Calculated properties

| Formula | Case | Functional | Remark | log10 of the rate constant from the adsorbed state in s⁻¹ at 250 °C |
|---|---|---|---|---|
| m-HfO<sub>2</sub>(-111) with surface hydroxyls present as bridging OH (2.3 nm⁻²) and terminal OH (2.3 nm⁻²) | reaction O-[C3H9Si]* + HfCl4 → O-HfCl3* + [C3H9Si]Cl at a full inhibitor layer of (dimethylamino)trimethylsilane (bound by SiMe3(NMe2) + H* → SiC3H9* + C2H7N; 3.1 per nm²), less one molecule per cell,, 1.31 nm² supercell, gas pressure 10 Pa | transition-state theory on rev-vdW-DF2//r2SCAN+rVV10 | not checked against measurements; the reference layer relaxed to a lower form; with estimated vibrations | 0.2 |
| non-crystalline SiO<sub>2</sub> with 4.1 surface OH groups per square nanometer | reaction Mo(CO)6 → Mo(CO)5* + CO at a full inhibitor layer of octylphosphonic acid (bound by OctPO3H2 + OH* → PC8H18O3* + H2O; 4.1 per nm²), less one molecule per cell,, 1.45 nm² supercell, gas pressure 10 Pa | transition-state theory on rev-vdW-DF2//r2SCAN+rVV10 | not checked against measurements; an unconfirmed saddle; one patch of a glass that a learned potential made; the reference layer relaxed to a lower form; the slab has a lower form; with estimated vibrations | -8.1 |